Simulation summary

Formula & System & Theory & Remark & Activation barrier relative to the adsorbed reactant [eV] \\
\hline
reaction Ru(chd)(CO)3* → Ru(cyclo[CH2CHCHCHCHCH])(CO)3* + H* on Ru(10-15) precovered with 11.8 H per nm² & 1.69 nm² cell, chd: 1,3-cyclohexadiene & optB88-vdW//rev-vdW-DF2 & the same calculation in rev-vdW-DF2 missed its lab check on clean surfaces' barriers; an adsorbed state may be short-lived & 0.68 \\